DFT results

HfInCuSe4 [Imma], neutral selenium vacancy (next to 1 Cu, 1 Hf and 2 In), 28 atoms per supercell, pure elements as reference by r2SCAN meta-GGA => energy of formation 2.8 eV
In3AuBa [I4mm], neutral indium vacancy (4-fold site), 25 atoms per supercell, pure elements as reference by HSE06 hybrid DFT (remark: doubtful: it includes the strain energy of another functional's geometry) => energy of formation 1.2 eV
RbK3Na2Bi2 [P3m1], neutral K vacancy (next to 4 Bi, 3 K, 3 Na and 1 Rb), 32-atom cell, from the pure elements by DFT (PBEsol) => energy of formation 1.2 eV
BaCuBiAs [P4/nmm], neutral Bi vacancy, 32-atom cell, from the pure elements by DFT (PBEsol) (remark: doubtful) => energy of formation 0.6 eV
BaSbAs2 [C2/m], neutral H interstitial, 32-atom cell, from the pure elements by PBEsol+D3(BJ) (remark: doubtful: it includes the strain energy of another functional's geometry) => energy of formation 0.6 eV
AgPd2Hf [P4/mmm], neutral silver-on-hafnium antisite defect, 32 atoms per supercell, pure elements as reference by r2SCAN meta-GGA => energy of formation 1.4 eV
SrZn3Ga2 [P6/mmm], neutral Ga vacancy, 36-atom cell, from the pure elements by DFT (PBEsol) (remark: doubtful) => energy of formation 0.4 eV
LiSr2Fe2N3 [C2/c], neutral Fe-on-Sr antisite, 32-atom cell, from the pure elements by vdW-DF (remark: doubtful: it includes the strain energy of another functional's geometry) => energy of formation 3.8 eV
In4ZrSc5 [P4/mmm], neutral scandium vacancy (site 2 of 3), 40 atoms per supercell, pure elements as reference by PET-OMat-S (machine-learned potential) => energy of formation 1.5 eV
Nb2PtSe6 [C2/m], neutral selenium vacancy (site 1 of 3), 27 atoms per supercell, pure elements as reference by SevenNet-l3i5 (machine-learned potential) (remark: doubtful: it includes the strain energy of another functional's geometry) => energy of formation 1.7 eV
Zn8Ir4Sr [C2/m], neutral nitrogen interstitial, 26 atoms per supercell, pure elements as reference by PET-OMat-S (machine-learned potential) => energy of formation 1.5 eV
CuZrSc4 [P4/mmm], neutral oxygen interstitial, 24 atoms per supercell, pure elements as reference by HSE06 hybrid DFT (remark: doubtful: it includes the strain energy of another functional's geometry) => energy of formation -6.1 eV
AlSc3O6 [C2/m], neutral scandium vacancy (6-fold site), 40 atoms per supercell, pure elements as reference by r2SCAN meta-GGA => energy of formation 12.6 eV
Ga6Ge5 [R-3c], neutral Ge vacancy (6-fold site), 44-atom cell, Ga-rich by DFT (PBEsol) => energy of formation 1.3 eV
SnLaSe [I4/mmm], neutral tin-on-selenium antisite defect, 30 atoms per supercell, pure elements as reference by DFT (PBEsol) (remark: doubtful) => energy of formation 1.6 eV
Ga3In4Sb7 [Cm], neutral antimony-on-gallium antisite defect (site 1 of 3), 42 atoms per supercell, pure elements as reference by MACE-MPA-0 (machine-learned potential) => energy of formation 0.9 eV
Al2In3N3As2 [Cm], neutral indium vacancy (site 1 of 3), 30 atoms per supercell, pure elements as reference by r2SCAN meta-GGA => energy of formation 2.0 eV
Sn3GaRh4La2 [P-4m2], neutral rhodium vacancy (site 2 of 3), 30 atoms per supercell, pure elements as reference by DFT (PBEsol) => energy of formation 0.9 eV
AgCoRu6 [P4/mmm], neutral cobalt vacancy, 32 atoms per supercell, pure elements as reference by MACE-MPA-0 (machine-learned potential) => energy of formation 2.5 eV
Al3Hf12Mg [P4/mmm], neutral aluminum-on-hafnium antisite defect (site 2 of 5), 32 atoms per supercell, pure elements as reference by TM (remark: doubtful: it includes the strain energy of another functional's geometry) => energy of formation -0.3 eV
CoFe7 [R-3m], neutral iron vacancy (site 3 of 4), supercell of 32 atoms, under cobalt-rich conditions by DFT (PBEsol) => energy of formation 2.1 eV
AlRb6Sb3 [P21/m], neutral antimony vacancy (8-fold site), 40 atoms per supercell, pure elements as reference by SevenNet-l3i5 (machine-learned potential) => energy of formation 1.5 eV
AmO2 [Fm-3m], neutral oxygen vacancy, supercell of 24 atoms, under americium-rich conditions by mBEEF (remark: doubtful: it includes the strain energy of another functional's geometry) => energy of formation -2.3 eV
ZnRh2Hf [P4/mmm], neutral hafnium vacancy, 32 atoms per supercell, pure elements as reference by rev-vdW-DF2 (remark: doubtful: it includes the strain energy of another functional's geometry) => energy of formation 4.0 eV
PtZrHfTe6 [P3m1], neutral tellurium vacancy (site 3 of 6), 36 atoms per supercell, pure elements as reference by PET-OMat-S (machine-learned potential) (remark: doubtful: it includes the strain energy of another functional's geometry) => energy of formation 2.8 eV
Mn6CN2 [P-31m], neutral hydrogen interstitial, 27 atoms per supercell, pure elements as reference by OFR2 (remark: doubtful: it includes the strain energy of another functional's geometry) => energy of formation 0.1 eV
Ir2Ta2La [I4/mmm], neutral lanthanum vacancy, 25 atoms per supercell, pure elements as reference by DFT (PBEsol) => energy of formation 4.2 eV
NiPtCo2Fe4 [P4/mmm], neutral nickel vacancy, 32 atoms per supercell, pure elements as reference by r2SCAN meta-GGA (remark: doubtful: it includes the strain energy of another functional's geometry) => energy of formation 1.8 eV
anatase TiO2 [I41/amd], neutral oxygen vacancy, supercell of 30 atoms, under oxygen-rich conditions by DFT (PBEsol) (remark: doubtful: the cell isn't fully relaxed) => energy of formation 5.0 eV
PdCuAl2 [P4/mmm], neutral Cu-on-Al antisite, 32-atom cell, from the pure elements by r2SCAN+SOC (remark: doubtful: it includes the strain energy of another functional's geometry) => energy of formation 0.4 eV
GaCu2Mn [P4/mmm], neutral manganese-on-copper antisite defect, 32 atoms per supercell, pure elements as reference by optPBE-vdW (remark: doubtful: it includes the strain energy of another functional's geometry) => energy of formation 0.4 eV
Al2GaBP4 [P3m1], neutral gallium-on-phosphorus antisite defect (next to 1 B), 32 atoms per supercell, pure elements as reference by HSE06 hybrid DFT (remark: doubtful: it includes the strain energy of another functional's geometry) => energy of formation 2.6 eV